Computed values

## orthorhombic PdPt2Fe6Mn3 [Pmm2], aluminum dopant on a platinum site (next to 6 Fe, 6 Mn, 1 Pd and 1 Pt), substituted fraction x = 1/4
r2SCAN results
density of electronic states g(E) within roughly 0.4 eV on either side of the Fermi level: 0.661 states/eV per atom
spin polarization around the Fermi energy: -53.26 %
net spin magnetic moment per cell: 57.83 μ_B
largest atomic spin magnetic moment: 3.807 μ_B